a-Nb0.6Dy0.4O2.1 on top of 4H-SiC | dielectric-dependent PBE0 (remark: a learned potential made the glass; 4f levels left out) | theoretical insulator gap 5.208 eV
a-Hf0.9Si0.1O2 on top of Si | dielectric-dependent PBE0 (remark: a learned potential made the glass; this method failed its lab check) | theoretical insulator gap 6.479 eV